DFT results

DFT (r2SCAN) predicts that SrLaIn6 (space group P4/mmm) has a colour CIELAB (L*) of 91, a colour CIELAB (a*) of -2, a colour CIELAB (b*) of 4 and a colour CIELAB (C*) of 5.
hybrid DFT (HSE06) gives Ba2Pa2O7 (space group Imma) a calculated least direct gap of 5.02 eV, a calculated band gap with spin-orbit coupling of 4.49 eV and a calculated least direct gap with spin-orbit coupling of 4.63 eV.
DFT (r2SCAN) predicts that ZrCrP (space group P4/nmm) has an electrons per atom (filled shells, Zr 4d) of 3.2, a band centre from the Fermi level (filled shells, Zr 4d) of -2.72 eV, an electrons per atom (filled shells, Cr 3d) of 5.1, a band centre from the Fermi level (filled shells, Cr 3d) of -2.49 eV, an electrons per atom (filled shells, P 3p) of 3.8 and a band centre from the Fermi level (filled shells, P 3p) of -4.77 eV.
r2SCAN+rVV10 gives CsNa2PuCl6 (space group R3) a distance to the next valence band of its spin of 0.16 eV and a distance to the valence top of the other spin of 2.29 eV.
r2SCAN+rVV10 predicts that I-AuBr has a mean Bader basin volume (Au) of 25.5 Å³ and a mean Bader basin volume (Br) of 29.7 Å³.
DFT (r2SCAN) gives Sr2CaAg3Sn4 (space group P-4m2) an interband ε2 (0.5 eV) of 30, an interband ε2 (0.75 eV) of 25, an interband ε2 (1 eV) of 24, an interband ε2 (1.25 eV) of 14, an interband ε2 (1.5 eV) of 14 and an interband ε2 (2 eV) of 16.
r2SCAN+rVV10 predicts that Rb3SiS3 (space group C2/m) has a volume of 29.8 Å³ per atom.
DFT (r2SCAN) gives MgPdAu4 (space group C2/m) a mean Bader charge (Mg) of 1.65 e, a mean Bader charge (Pd) of -0.15 e and a mean Bader charge (Au) of -0.38 e.
DFT (r2SCAN) predicts that Mo3Se2S2 (space group P1) has a states at the Fermi level of 0.46 per eV per atom.
r2SCAN+U gives Na2CuV2O4F6·2H2O (space group P2_1/c) a formation energy of -2.14 eV per atom.
DFT (r2SCAN) gives Pd6BiTe (space group P4/mmm) a states at the Fermi level per eV per atom of its element (Pd 4d) of 0.71, a states at the Fermi level per eV per atom of its element (Bi 6s) of 0.073, a states at the Fermi level per eV per atom of its element (Bi 6p) of 0.67, a states at the Fermi level per eV per atom of its element (Te 5s) of 0.059 and a states at the Fermi level per eV per atom of its element (Te 5p) of 1.22.
DFT (r2SCAN) predicts that Cu2HfTeSeS (space group C2/m) has a calculated band gap of 0.37 eV.